DFT results

Calculations on MgLaNi2P2 [No. 164] (under biaxial strain of -1% in the (11-20) plane) with MS0 yield a volume per atom of 15.6 A^3/atom.
Calculations on Li4CuNCl2 [Immm] with DFT (PBEsol) (remark: doubtful) yield a me* of 0.46 m_e.
Calculations on KIF2 [No. 194] (under biaxial strain of +3% in the (10-10) plane) with LDA+SOC yield a volume per atom of 24.0 A^3/atom.
Calculations on GeS2 [No. 122] (under biaxial strain of +1.5% in the (001) plane) with DFT (PBEsol) (remark: without LO-TO splitting) yield an ω_max(Γ) of 403 cm^-1.